First-principles data

β-Si3N4(0001) surface with 6.0 NH2 groups and 6.0 NH groups per nm², etch step (*N)2(*NH)SiBr + HF(g) + H2O(g) → (*N)2SiBrF···*NH2 + H2O(g) (HF adding across the Si-N back bond (to *NH), with H2O as the proton's relay), 1.50 nm² supercell | HSE06-D3(BJ)//r2SCAN+rVV10 with a ωB97M-V cluster correction (remark: not checked against measurements; other bonds change too; the product isn't quite the equation's) | reaction energy (from the separated reactants to the separated products): -1.19 eV | reaction energy (from the separated reactants to the adsorbed products, before desorption): -1.75 eV | desorption energy of the gaseous product: 0.56 eV
surface reaction CH3N* → CH3* + N* on the Ni-terminated δ-Ni2Si(100) surface (axes b < a < c) | rev-vdW-DF2 (remark: not checked against measurements) | reaction energy (each species adsorbed separately): 0.37 eV
bare tetragonal SrTiO3(001), TiO2-ended, etch step HF(g) → F (on 1 Ti) + H (on 1 O) (HF splitting its H-F bond, starting over Ti and O), 1.21 nm² cell | HSE06-D3(BJ)//r2SCAN+rVV10 (remark: not checked against measurements) | reaction energy (from the separated reactants to the product): -1.97 eV
the reaction MoBr4* + Si* → MoBr3* + SiBr* on Si-terminated Mo3Si(110) | rev-vdW-DF2 (remark: this method puts whole depositions too far uphill) | reaction energy (each species adsorbed separately): -0.31 eV